We ran r2SCAN on HSE06 geometries on the H interstitial complexed with a N interstitial (H_i–N_i) in wurtzite GaN (charge +1, spin 1/2, about C1 symmetry, nucleus: Ga with 4 N at 1.89 to 1.99 Å, 2.73 Å from the atom with the most spin) (remark: the isotropic part lacks core polarization; in a test radical the isotropic part was over 25% off the all-electron value) and found that its Fermi contact term for ⁶⁹Ga is 80.1 MHz and its b(⁶⁹Ga) (axial hf term, A∥ = a + 2b) is 14.8 MHz.